DFT results

crystal	space group	case	theory	remark	result
Ir8Co (100)	I4/mmm	film thickness 4.0 Å	GGA-PBEsol	-	density of states within about 0.2 eV of the Fermi energy 1.139 states/eV per atom; spin polarisation near the Fermi level 1.37 %; highest spin moment of any atom 1.698 μB
orthorhombic Np (001)	-	film thickness 8.3 Å	r2SCAN+SOC	-	density of states within about 0.2 eV of the Fermi energy 2.913 states/eV per atom
HfTi4MoN6	C2/m	(100) surface, 13.6 Å film	r²SCAN	-	density of states within about 0.2 eV of the Fermi energy 0.359 states/eV per atom
Mg3La2Zn3	R3m	(11-20) surface, 5.0 Å film	r²SCAN	doubtful	density of states within about 0.2 eV of the Fermi energy 0.684 states/eV per atom